Computed values

As on Ga's site with added H near the interface of Al2O3 on cation-terminated In0.5Ga0.5As(001), 3.1 Å into the In0.5Ga0.5As from interface 1, the upper cation-terminated (001) face of In0.5Ga0.5As against Al2O3; TASK (remark: one site in one model; shallow levels aren't counted; the passivant doesn't stay bonded at the defect; its depth differs with its charge); stable charge state q at E_F = E_V (In0.5Ga0.5As): 1 e; stable defect charge state at E_F = E_C of In0.5Ga0.5As: -1 e